{"compound": "Ta", "space_group": "Im-3m", "system": "kink in a ledge lying along [1-11] on the (110) surface plane, unreconstructed vicinal surfaces (13 11 -4) (kink separation 9.5 Å, terrace width 9.6 Å) and (11 7 -2) (kink separation 7.6 Å, terrace width 9.0 Å), mean of the step's two kinds of kink", "method": "RPBE on rescaled PBEsol geometries", "remark": "the same calculation in r2SCAN+rVV10 missed its lab check; not converged with the slab's thickness or the k-mesh", "kink creation energy [meV]": 98, "estimated mean separation of thermally excited kinks (25 °C, independent-kink approximation) [nm]": 6.6, "estimated mean separation of thermally excited kinks (200 °C, independent-kink approximation) [nm]": 1.8, "estimated mean separation of thermally excited kinks (400 °C, independent-kink approximation) [nm]": 1.0}
{"compound": "RuAl", "space_group": "Pm-3m", "system": "kink in a ledge lying along [1-11] on the (110) surface plane, bulk-terminated, derived from the (6 5 -2) and (10 7 -2) vicinals with kink separations of 8.6 and 12.0 Å and terrace widths of 8.0 and 8.9 Å respectively, mean of four kink variants", "method": "RPBE on rescaled PBEsol geometries", "remark": "the same calculation in r2SCAN+rVV10 missed its lab check; not converged with the slab's thickness or the k-mesh; negative in at least one functional, perhaps from numerical error or the kinks' interaction; may include a rearrangement that the flat terrace's cell can't make", "kink creation energy [meV]": 218}